First-principles data

At the r2SCAN+rVV10 level, Mg_4 on one layer of hexagonal BN (h-BN) (lowest-energy geometry found, no chemical reaction with the support) (remark: this method missed its lab check; a larger cell may hold a lower, longer shape) shows an E_b/n relative to isolated adatoms (positive = attractive) of 0.40 eV, a binding energy of one atom to the rest of the adsorbed cluster, relative to an isolated adatom (positive if bound) of 0.96 eV, an energy per metal atom referenced to the bulk phase of the metal of 1.28 eV, a mean adsorption energy per atom relative to free atoms (positive = exothermic) of 0.54 eV and a dissociation energy into adsorbed 2-atom and 2-atom clusters of 1.31 eV.

At the r2SCAN+rVV10 level, a 4-atom Bi cluster on Pt(111) (lowest form found, unreacted with the surface) (remark: this method missed its lab check; the program warned about an electronic state) shows an E_b/n relative to isolated adatoms (positive = attractive) of -0.36 eV, a mean adsorption energy per atom relative to free atoms (positive = exothermic) of 4.26 eV and a dissociation energy into adsorbed 2-atom and 2-atom clusters of -0.55 eV.